DFT results

[LDA] Mn2Sb2O5 (space group P-3m1) (remark: doubtful): N(E) within ~0.2 eV of E_F = 0.224 states/eV per atom, spin polarization near E_F = 35.44 %
[MACE-MPA-0 (machine-learned potential)] LiMgPtSn (space group F-43m): modulus of rigidity (Hill average) = 34.14 GPa, aggregate Young's modulus Y (VRH) = 90.14 GPa, C11 = 103.0 GPa, C12 = 73.92 GPa, C44 = 59.79 GPa, Hill-averaged Poisson ratio = 0.320
[PET-OMat-S (machine-learned potential)] TiMoN2 (space group P-3m1): modulus of rigidity (Hill average) = 182.3 GPa, aggregate Young's modulus Y (VRH) = 454.4 GPa, C11 = 478.5 GPa, C12 = 154.3 GPa, C13 = 209.0 GPa, C33 = 624.1 GPa
[Tersoff (force field)] GeSi2 (space group C2/m), -3% uniaxial strain along [100]: volume = 21 Å^3/atom